Computed values

At the r²SCAN level, a neutral Si-site vacancy (V$_{\mathrm{Si}}$) in MgBeSi$_{2}$N$_{4}$ (No. 82) (Si-rich) shows a ΔE$_{f}$ of 9.89 eV. According to r2SCAN+rVV10, triazidoheptazine (C$_{6}$N$_{16}$) (No. 176) has a modulus of rigidity of 8 GPa and a Young's modulus of 20 GPa. According to r2SCAN+U+rVV10, YMoO$_{3}$ (No. 62) has an E$_{f}$ of -2.98 eV per atom. According to r2SCAN+D4, a Zr$_{3}$TaSe$_{8}$(0001) slab (No. 166) has a work function Φ of 5.13 eV.